Pt/Co3/Pd1/Ag2 stack under −0.5% strain
functional: PBEsol
strain energy of magnet and cap: 2.48 J/m²

Rh/Ni1/Co3/Ag1 stack under +0.5% strain
functional: PBEsol
strain energy of magnet and cap: 2.43 J/m²

Rh/Co3/Rh1/Ag1 stack under −0.5% strain
functional: PBEsol
strain energy of magnet and cap: 1.77 J/m²

Pt/Co2/Cu2 stack
functional: PBEsol
strain energy of magnet and cap: 2.28 J/m²

Os/Co2/Re1/Ag1 stack under −0.2% strain
functional: PBEsol
strain energy of magnet and cap: 1.52 J/m²

Os/Co2/Re1/Cu2 stack under −0.8% strain
functional: PBEsol
strain energy of magnet and cap: 1.70 J/m²

Ir (substrate)/Co1/Ni3/Co1/Rh1/Zn1/Ag1 heterostructure strained by −2.5%
functional: PBEsol
strain energy of magnet and cap: 2.47 J/m²

Pt/Co3/Ag1
functional: PBEsol
strain energy of magnet and cap: 2.50 J/m²

Os/Co2/Re1/Ag1 stack under −0.5% strain
functional: PBEsol
strain energy of magnet and cap: 1.50 J/m²

Co3/Pt1/Cu2 trilayer on Ir (Cu2 on top)
functional: PBEsol
strain energy of magnet and cap: 2.35 J/m²

Ru/Co3/Ag1 (ε = +0.5%)
functional: PBEsol
strain energy of magnet and cap: 2.03 J/m²